DFT results

* amorphous InGaZnO4, O atom (of a hydroxyl; neighbours Zn at 1.93 Å (which has 4 O), In at 2.08 Å (6 O); H at 0.986 Å; 0.99 Å from the defect) at interstitial H (charge +1; as a hydroxyl; nearest metals Zn at 2.5 Å, In at 2.6 Å, Ga at 3.0 Å, In at 3.0 Å and In at 3.2 Å): r2SCAN with half a core hole (remark: such values missed their lab check; a learned potential made the glass; includes a lasting rearrangement of the glass) O K-edge absorption onset shift relative to the same atom without the defect 1.61 eV, change in oxygen K-edge X-ray absorption centroid energy from that of the same atom without the defect 1.51 eV